Computed values

According to HSE06 on r²SCAN+rVV10 geometries, Sn-doped wurtzite Zn$_{0.67}$Mg$_{0.33}$O with Sn on 4.17% of cation sites and charge-compensating vacancies on 4.17% of cation sites (zero stress, single Zn$_{28}$Mg$_{16}$Sn$_{2}$O$_{48}$ SQS, homogeneous polarization switching via the nonpolar h-BN-like phase) (remark: not checked against measurements) has an activation barrier for ferroelectric switching of 26.3 meV per formula unit.

At the HSE06 on r²SCAN+rVV10 geometries level, polar Pca2₁ Hf$_{0.5}$Zr$_{0.5}$O$_{2}$ with cation-site fractions of 6.25% Sr and 12.5% Nb (0 GPa, one Hf$_{13}$Zr$_{13}$Nb$_{4}$Sr$_{2}$O$_{64}$ quasirandom supercell, spatially uniform +P to −P switching, tetragonal pathway) (remark: not checked against measurements; probably an upper bound) shows an activation barrier for ferroelectric switching of 38.2 meV per formula unit.

At the GGA-PBEsol level, polar orthorhombic (Pca21) HfO2 with N on 3.12% of the anion sites and F on 3.12% of the anion sites (stress-free, Hf32O60N2F2 cell, uniform polarization reversal with oxygen crossing the cation planes, through Pbcm) (remark: not checked against measurements) shows an activation barrier for ferroelectric switching of 163.6 meV per formula unit, an energy offset of the reversed-polarization state from the starting state, without dopant migration of 11.1 meV per formula unit and a ferroelectric polarization P$_{s}$ along c, half of the total reversal 2P_s of 66.5 μC cm⁻².

According to GGA-PBEsol, polar o-HfO$_{2}$ with 6.25% of the cations replaced by Sn ((111) layer, +2% biaxial strain, one quasi-random Hf$_{30}$Sn$_{2}$O$_{64}$ structure, lowest polarization-inversion path found with no constraint on the path, 32 formula units) (remark: not checked against measurements) has an activation barrier for ferroelectric switching of 37.7 meV per formula unit.

According to GGA-PBEsol, polar orthorhombic (Pca21) Hf0.5Zr0.5O2 with Mg on 3.12% of the cation sites and compensating vacancies on 1.56% of the O sites ((001) film at +1% biaxial strain, one quasi-random Zr16Hf15MgO63 cell, uniform polarization reversal with the polar and spacer layers swapping roles) (remark: not checked against measurements) has an activation barrier for ferroelectric switching of 33.6 meV per formula unit, an energy offset of the reversed-polarization state from the starting state, without dopant migration of 14.7 meV per formula unit and a ferroelectric polarization P$_{s}$ along c, half of the total reversal 2P_s of 47.4 μC cm⁻².

At the r²SCAN level, polar Pca2₁ ZrO$_{2}$ with cation-site La and anion-site H fractions of 6.25% and 3.12% respectively (σ = 0, Zr$_{30}$La$_{2}$O$_{62}$H$_{2}$ SQS (one configuration), lowest path found for P reversal of 32 f.u., no constraint on the path) (remark: not checked against measurements) shows an activation barrier for ferroelectric switching of 41.4 meV per formula unit.

According to r²SCAN+rVV10, the polar Pca2₁ phase of Hf$_{0.5}$Zr$_{0.5}$O$_{2}$ with 6.25 cat.% Sr and compensating vacancies on 3.12% of O sites ((001) film with ε$_{xx}$ = ε$_{yy}$ = -2% in the film plane, one Hf$_{15}$Zr$_{15}$Sr$_{2}$O$_{62}$ SQS supercell, homogeneous reversal, former spacer layers carrying the polarization afterwards and former polar layers acting as spacers) (remark: not checked against measurements) has an activation barrier for ferroelectric switching of 72.0 meV per formula unit, an energy offset of the reversed-polarization state from the starting state, without dopant migration of 69.0 meV per formula unit and a ferroelectric polarization P$_{s}$ along c, half of the total reversal 2P_s of 51.7 μC cm⁻².

At the r²SCAN+rVV10 level, wurtzite Zn0.67Mg0.33O with Ge on 4.17% of the cation sites and compensating vacancies on 4.17% of the cation sites (stress-free, one quasi-random Zn28Mg16Ge2O48 cell, lowest unconstrained path found for polarization reversal in 48 formula units) (remark: not checked against measurements) shows an activation barrier for ferroelectric switching of 17.2 meV per formula unit.

According to GGA-PBEsol, polar orthorhombic (Pca21) ZrO2 with Ge on 3.12% of the cation sites and Ti on 3.12% of the cation sites (stress-free, one quasi-random Zr30GeTiO64 cell, lowest unconstrained path found for polarization reversal in 32 formula units) (remark: not checked against measurements) has an activation barrier for ferroelectric switching of 15.2 meV per formula unit.

At the r²SCAN+rVV10 level, polar Pca2₁ HfO$_{2}$ with cation-site La and anion-site H fractions of 6.25% and 3.12% respectively (σ = 0, Hf$_{30}$La$_{2}$O$_{62}$H$_{2}$ SQS (one configuration), lowest path found for P reversal of 32 f.u., no constraint on the path) (remark: not checked against measurements) shows an activation barrier for ferroelectric switching of 40.1 meV per formula unit.

At the LDA level, o-ZrO$_{2}$ (Pca21) with 6.25 cation % Al filled layer by layer into adjacent cation planes stacked along [001] and compensating vacancies at 1.56% of the O positions (zero stress, Zr$_{30}$Al$_{2}$O$_{63}$ supercell, lowest-energy unconstrained polarization switching path found for 32 formula units) (remark: not checked against measurements) shows an activation barrier for ferroelectric switching of 29.4 meV per formula unit.

According to GGA-PBEsol, wurtzite GaN co-doped with Be (12.5% of cation sites) and Ti (12.5% of cation sites) (zero stress, single Ga$_{36}$Be$_{6}$Ti$_{6}$N$_{48}$ SQS, homogeneous polarization switching via the nonpolar h-BN-like phase) (remark: not checked against measurements) has an activation barrier for ferroelectric switching of 317.5 meV per formula unit, an energy offset of the reversed-polarization state from the starting state, without dopant migration of 1.1 meV per formula unit and a ferroelectric polarization P$_{s}$ along c, half of the total reversal 2P_s of 133.9 μC cm⁻².

At the HSE06 on r²SCAN+rVV10 geometries level, polar Pca2₁ Hf$_{0.5}$Zr$_{0.5}$O$_{2}$ with cation-site fractions of 3.12% Al and 3.12% P (σ = 0, Hf$_{15}$Zr$_{15}$AlPO$_{64}$ SQS (one configuration), lowest path found for P reversal of 32 f.u., no constraint on the path) (remark: not checked against measurements; the saddle is unconfirmed) shows an activation barrier for ferroelectric switching of 10.9 meV per formula unit.

At the r²SCAN+rVV10 level, polar Pca2₁ ZrO$_{2}$ with cation-site Y and anion-site Cl fractions of 3.12% and 1.56% respectively (σ = 0, Zr$_{31}$YO$_{63}$Cl SQS (one configuration), lowest path found for P reversal of 32 f.u., no constraint on the path) (remark: not checked against measurements) shows an activation barrier for ferroelectric switching of 42.0 meV per formula unit.

According to HSE06 on r²SCAN+rVV10 geometries, the polar Pca2₁ phase of ZrO$_{2}$ with 3.12 cat.% Zn and compensating vacancies on 1.56% of O sites ((111)-oriented film at -2% epitaxial strain, biaxial, one Zr$_{31}$ZnO$_{63}$ special quasirandom structure, uniform switching through the t-phase) (remark: not checked against measurements) has an activation barrier for ferroelectric switching of 22.7 meV per formula unit.

According to GGA-PBEsol, ZrO$_{2}$, polar orthorhombic Pca21 structure, O sublattice 3.12% vacant with no charge compensation ((001) film at -2% biaxial strain, Zr32O62 cell, lowest unconstrained path found for polarization reversal in 32 formula units) (remark: not checked against measurements; the path passes a structure below both polar states; a path that begins at a vacancy wasn't tried) has an activation barrier for ferroelectric switching of 27.4 meV per formula unit.

At the HSE06 on r²SCAN+rVV10 geometries level, polar orthorhombic (Pca21) ZrO2 with uncompensated vacancies on 1.56% of the O sites ((001) film at +2% biaxial strain, Zr32O63 cell, uniform polarization reversal with the polar and spacer layers swapping roles) (remark: not checked against measurements; the path passes a structure below both polar states; may be too low, as this method's own top may lie elsewhere) shows an activation barrier for ferroelectric switching of 17.1 meV per formula unit.

According to GGA-PBEsol, wurtzite GaN co-doped with Ca (16.7% of cation sites) and Si (16.7% of cation sites) ((0001) layer, 0% biaxial strain, one quasi-random Ga$_{32}$Ca$_{8}$Si$_{8}$N$_{48}$ structure, lowest polarization-inversion path found with no constraint on the path, 48 formula units) (remark: not checked against measurements) has an activation barrier for ferroelectric switching of 82.1 meV per formula unit.

At the r²SCAN+rVV10 level, Si-doped wurtzite AlN with Si on 6.25% of cation sites and charge-compensating vacancies on 2.08% of cation sites ((0001) layer under equibiaxial strain of +2%, one Al$_{44}$Si$_{3}$N$_{48}$ special quasi-random cell, domain-wall-free polarity inversion through the h-BN-like layered structure) (remark: not checked against measurements) shows an activation barrier for ferroelectric switching of 270.4 meV per formula unit, an energy offset of the reversed-polarization state from the starting state, without dopant migration of -0.3 meV per formula unit and a ferroelectric polarization P$_{s}$ along c, half of the total reversal 2P_s of 127.3 μC cm⁻².

According to GGA-PBEsol, polar Pca2₁ Hf$_{0.5}$Zr$_{0.5}$O$_{2}$ with cation-site fractions of 6.25% Al and 3.12% W (σ = 0, Zr$_{15}$Hf$_{14}$Al$_{2}$WO$_{64}$ SQS (one configuration), lowest path found for P reversal of 32 f.u., no constraint on the path) (remark: not checked against measurements; may be too low; the saddle is unconfirmed) has an activation barrier for ferroelectric switching of 19.3 meV per formula unit.

According to r²SCAN, wurtzite Al$_{0.75}$Sc$_{0.25}$N with oxygen substituted on 6.25% of anion sites and a compensating cation-vacancy concentration of 2.08% of cation sites ((0001) layer, +1% biaxial strain, one quasi-random Al$_{35}$Sc$_{12}$N$_{45}$O$_{3}$ structure, lowest polarization-inversion path found with no constraint on the path, 48 formula units) (remark: not checked against measurements) has an activation barrier for ferroelectric switching of 61.7 meV per formula unit.

At the r²SCAN+rVV10 level, polar orthorhombic (Pca21) ZrO2 ((011) film at +2% biaxial strain, lowest unconstrained path found for polarization reversal in 32 formula units) (remark: not checked against measurements) shows an activation barrier for ferroelectric switching of 23.2 meV per formula unit.

According to r²SCAN, wurtzite GaN co-doped with Mg (6.25% of cation sites) and Mo (2.08% of cation sites) (σ = 0, Ga$_{44}$Mg$_{3}$MoN$_{48}$ SQS (one configuration), lowest path found for P reversal of 48 f.u., no constraint on the path) (remark: not checked against measurements) has an activation barrier for ferroelectric switching of 101.4 meV per formula unit.

According to r²SCAN+rVV10, wurtzite GaN co-doped with Zn (4.17% of cation sites) and Ge (4.17% of cation sites) (σ = 0, Ga$_{44}$Zn$_{2}$Ge$_{2}$N$_{48}$ SQS (one configuration), lowest path found for P reversal of 48 f.u., no constraint on the path) (remark: not checked against measurements) has an activation barrier for ferroelectric switching of 121.3 meV per formula unit.

According to r²SCAN, polar orthorhombic (Pca21) HfO2 with Gd on 6.25% of the cation sites and compensating vacancies on 1.56% of the O sites ((111) film at -1% biaxial strain, one quasi-random Hf30Gd2O63 cell, uniform polarization reversal with oxygen crossing the cation planes, through Pbcm) (remark: not checked against measurements) has an activation barrier for ferroelectric switching of 166.0 meV per formula unit, an energy offset of the reversed-polarization state from the starting state, without dopant migration of 6.8 meV per formula unit and a ferroelectric polarization P$_{s}$ along c, half of the total reversal 2P_s of 67.4 μC cm⁻².

At the GGA-PBEsol level, wurtzite AlN co-doped with Ca (16.7% of cation sites) and Zr (16.7% of cation sites) ((0001) layer, -3% biaxial strain, one quasi-random Al$_{32}$Ca$_{8}$Zr$_{8}$N$_{48}$ structure, lowest polarization-inversion path found with no constraint on the path, 48 formula units) (remark: not checked against measurements) shows an activation barrier for ferroelectric switching of 39.7 meV per formula unit.

At the r²SCAN+rVV10 level, wurtzite GaN co-doped with Sr (12.5% of cation sites) and Sn (12.5% of cation sites) (σ = 0, Ga$_{36}$Sr$_{6}$Sn$_{6}$N$_{48}$ SQS (one configuration), lowest path found for P reversal of 48 f.u., no constraint on the path) (remark: not checked against measurements) shows an activation barrier for ferroelectric switching of 79.3 meV per formula unit.

At the r²SCAN+rVV10 level, wurtzite AlN:Mg,Zr (25 cation% Mg, 25 cation% Zr, substituted only in every second basal plane) (zero stress, Al$_{24}$Mg$_{12}$Zr$_{12}$N$_{48}$ supercell, lowest-energy unconstrained polarization switching path found for 48 formula units) (remark: not checked against measurements) shows an activation barrier for ferroelectric switching of 43.6 meV per formula unit.

According to GGA-PBEsol, polar orthorhombic (Pca21) HfO2 with Y on 6.25% of the cation sites and compensating vacancies on 1.56% of the O sites ((001) film at -1% biaxial strain, one quasi-random Hf30Y2O63 cell, uniform polarization reversal through the tetragonal structure) (remark: not checked against measurements) has an activation barrier for ferroelectric switching of 64.0 meV per formula unit, an energy offset of the reversed-polarization state from the starting state, without dopant migration of 17.1 meV per formula unit and a ferroelectric polarization P$_{s}$ along c, half of the total reversal 2P_s of 52.2 μC cm⁻².

According to HSE06 on r²SCAN+rVV10 geometries, wurtzite AlN co-doped with Be (16.7% of cation sites) and Sn (16.7% of cation sites) (σ = 0, Al$_{32}$Be$_{8}$Sn$_{8}$N$_{48}$ SQS (one configuration), lowest path found for P reversal of 48 f.u., no constraint on the path) (remark: not checked against measurements) has an activation barrier for ferroelectric switching of 71.6 meV per formula unit.

At the r²SCAN+rVV10 level, Zr-doped wurtzite Al$_{0.75}$Sc$_{0.25}$N with Zr on 6.25% of cation sites and charge-compensating vacancies on 2.08% of cation sites ((0001) layer under equibiaxial strain of +1%, one Al$_{32}$Sc$_{12}$Zr$_{3}$N$_{48}$ special quasi-random cell, domain-wall-free polarity inversion through the h-BN-like layered structure) (remark: not checked against measurements) shows an activation barrier for ferroelectric switching of 150.5 meV per formula unit, an energy offset of the reversed-polarization state from the starting state, without dopant migration of 9.2 meV per formula unit and a ferroelectric polarization P$_{s}$ along c, half of the total reversal 2P_s of 94.7 μC cm⁻².

At the r²SCAN+rVV10 level, polar Pca2₁ HfO$_{2}$ with cation-site fractions of 3.12% Sr and 3.12% Mo (zero stress, single Hf$_{30}$SrMoO$_{64}$ SQS, homogeneous polarization switching via Pbcm, O ions crossing the cation planes) (remark: not checked against measurements) shows an activation barrier for ferroelectric switching of 154.8 meV per formula unit, an energy offset of the reversed-polarization state from the starting state, without dopant migration of 1.6 meV per formula unit and a ferroelectric polarization P$_{s}$ along c, half of the total reversal 2P_s of 68.3 μC cm⁻².